crystal	space group	case	method	remark	result
Al₂In₂Au₂AgCuTe₈	C2, #5	-	optB88-vdW	doubtful: it includes the strain energy of another functional's geometry	energy of formation -0.2 eV/atom
AlPt₈ (100) surface	I4/mmm, #139	12.4 Å film	LDA	-	work function 5.3 eV
BiSnAu₃In₄	P3m1, #156	point defect Zn_In (site 4 of 4), 1 in 16	GGA-PBEsol	-	density of states within about 0.4 eV of the Fermi level 0.367 states/eV per atom
stannite CdAg₂GeSe₄ (100) surface	I4̄2m, #121	8.8 Å film	HISS+SOC	-	calculated smallest direct gap 1.630 eV
CoAuO₂	P6₃/mmc, #194	-	GGA-PBEsol	-	calculated gap between filled and empty levels 0.085 eV
BaSb₂B₂O₇	R32, #155	point defect Ge_Sb, 1 in 8	DD-r2SCANH	doubtful	calculated widest gap near the Fermi level 3.087 eV
Sn2TeSeO10	C2	-	PBEsol+D3(BJ)	-	mean electron mass 0.44 m_e
Au₄Nb (110) surface	I4/m, #87	13.5 Å film	HSE06	-	calculated band gap 0.0 eV